We ran PET-OMat-S (machine-learned potential) on Fe2Co (P-3m1) (+3% biaxial strain in the (0001) plane, other dimensions held) and found that its lowest zone-center optical phonon frequency (negative if imaginary) is 172.2 cm⁻¹.
When Al3PAs2 (Imm2) is calculated with r2SCAN, the calculated lowest direct band-gap energy E_dir is 1.936 eV.
We ran PET-OMAD-S+D3(BJ) (machine-learned potential) on ordered AuGa0.5Al0.5O2 (P-6m2) and found that its V/N is 11.3 Å^3/atom.
When trimanganese silicide (Fm-3m) is calculated with PET-OMat-S (machine-learned potential) (remark: without LO-TO splitting), the highest Γ-point phonon frequency is 353 cm⁻¹.
We ran HSE06+BSE on HfCaSiO5 (C2/c) and found that its lowest direct exciton binding energy is 1.020 eV, its excitation energy of the lowest-lying bright excitonic state is 5.758 eV and its BSE refractive index at 589 nm is 1.917.
When Zr2VAl3 (R-3m) (-2.4% uniaxial strain along [0001]) is calculated with HSE12s (remark: doubtful), the energy relative to the unstrained structure is 7.405 meV atom⁻¹ and the uniaxial tensile stress (negative in compression) is -5.664 GPa.
When NiPtFe (I4mm) (+0.8% biaxial strain parallel to (110)) is calculated with AM05, the total magnetic moment per atom is 1.27 Bohr magnetons per atom.
We ran r2SCAN on Ga2CuAuO4 (P-6m2) (at p = 4 GPa) and found that its calculated lowest direct band-gap energy E_dir is 1.939 eV.
We ran vdW-DF2 on HfMnO3 (R-3) (in the MnPtO3 lattice) and found that its maximum local spin moment is 4.450 μB.
When RuTaSi (Cmcm) is calculated with HSE06 (remark: doubtful: it includes the strain energy of another functional's geometry), the enthalpy of formation is -0.67 eV atom⁻¹.
We ran PET-OMAD-S+D3(BJ) (machine-learned potential) on GaBNAs (P-6m2) (-0.5% biaxial strain in the (0001) plane) and found that its energy relative to the unstrained structure is 1.257 meV atom⁻¹ and its average in-plane stress (σ_xx + σ_yy)/2 (tensile > 0) is -2.709 GPa.
We ran AM05 on V3B2 (P4/mbm) and found that its density of states within about 0.2 eV of the Fermi energy is 0.367 states/eV per atom.
When Cu4PtRh (P4/mmm) is calculated with LDA, the density of states within about 0.2 eV of the Fermi energy is 0.776 states/eV per atom.
We ran HSE06 on MgMoRh2 (P4/mmm) and found that its calculated energy band gap is 0.00 eV.
We ran r2SCAN on ScZr4Al (Cmmm) and found that its B_0 is 87 GPa.
When ordered LiGaSTe0.5Se0.5 (C2) is calculated with HSE06 (remark: doubtful: it includes the strain energy of another functional's geometry), the mixing enthalpy with respect to I212121 LiGaSTe and I212121 LiGaSSe is 3.355 meV atom⁻¹.
We ran PBEsol+DMFT on Pd5Mn (P-62m) (shear strain of +6.75% between the [1-100] and [11-20] directions) (remark: not the ground state) and found that its maximum PM-phase persistent d-shell moment is 4.134 μB and its maximum short-time (τ = 0) d-shell moment is 4.208 μB.
When In4N3P (Cm) is calculated with r2SCAN, the V/N is 17.8 Å^3/atom.
When NbIrSn (F-43m) (+1.6% biaxial strain in the (001) plane, other dimensions held) is calculated with DD-r²SCANH, the calculated energy band gap is 1.04 eV.
When ordered Mg0.5Zn0.5Se0.25S0.75 (C2) is calculated with PBEsol, the static k value is 8.0.
When CdAg3 (Pm-3m) is calculated with PET-OMat-S (machine-learned potential), the enthalpy of formation is -0.06 eV atom⁻¹.
We ran rSCAN on Al2NP (R3m) (-3% biaxial strain parallel to (0001)) and found that its V/N is 14.2 Å^3/atom.
We ran LDA (VWN) on Au2BrI (P-421m) (at 0.5 GPa) and found that its calculated lowest direct band-gap energy E_dir is 1.332 eV.
When GaPtHf (P63/mmc) is calculated with PBEsol, the V/N is 16.5 Å^3/atom.